Simulation summary

According to DFT (PBEsol), monoclinic ordered Sc₀.₇₅In₀.₂₅N (No. 12) has a lowest optical phonon at the zone centre (negative if imaginary) of 135.3 cm⁻¹.
Experiment gives AgBr (Fm-3m) at ambient pressure a band gap of 2.68 eV (indirect). According to GW (G0W0@PBE), rock-salt AgBr (Fm-3m) (at 6 GPa) has a calculated band gap of 1.76 eV.
At the DFT (PBE) level, monoclinic ordered Sn₀.₅Si₀.₅O₂ (No. 5) (-3% biaxial strain in the (001) plane, other dimensions held) shows an energy relative to the unstrained cell of 6.456 meV/atom and a mean in-plane stress, positive in tension of -1.577 GPa.
At the DFT (PBEsol) level, an atomically thin sheet of ordered GaSe₀.₂₅S₀.₇₅ (-1.6% uniaxial strain in its plane, at right angles to a shortest lattice vector) (remark: doubtful) shows an electron affinity of 3.76 eV.
According to SevenNet-l3i5 (machine-learned potential), Co3IrSi8 (Cmmm) has a formation energy of -0.49 eV/atom.
At the DFT (PBEsol) level, B1 sodium hydride (+2.4% uniaxial strain along [001]) shows an energy relative to the unstrained cell of 0.894 meV/atom and a uniaxial stress, positive in tension of 0.928 GPa.
According to DFT (r2SCAN), orthorhombic WGeSi (No. 72) (+2.4% uniaxial strain along [010]) has a volume of 14.5 Å³/atom.
According to HSEsol, tetragonal YSc₂N₃ (No. 139) has a calculated smallest direct gap of 1.253 eV.
At the DFT-LDA level, tetragonal Co₂InSn (No. 99) (at 4 GPa) shows a net magnetic moment of 0.42 μB/atom.
At the DFT (PBEsol) level, monoclinic ordered PdGe₀.₅Si₀.₅ (No. 4) shows a formation energy of -0.43 eV/atom.
In experiments on PbS (Fm-3m), the shear modulus is 33 GPa (cubic, polycrystal, 293 K), the Young's modulus is 70.2 GPa (rock salt, ultrasonic sound velocity), the C11 is 126.1 GPa (rock salt, 300 K), the C12 is 29.8 GPa (galena, single crystal, 298 K) and the C44 is 24.8 GPa (300 K). According to r²SCAN+rVV10, galena (lead sulfide) (No. 225) (started as R3m) has a shear modulus (Hill average) of 33.11 GPa, a Young's modulus (Hill average) of 84.05 GPa, an elastic constant C11 of 148.8 GPa, an elastic constant C12 of 16.73 GPa, an elastic constant C44 of 20.04 GPa and an energy relative to the rocksalt structure of 0.00 meV/atom.
At the DFT-LDA level, rhombohedral bismuth telluride (No. 166) (+1.6% biaxial strain in the (0001) plane, other dimensions held) shows a lowest optical phonon at the zone centre (negative if imaginary) of 41.19 cm⁻¹.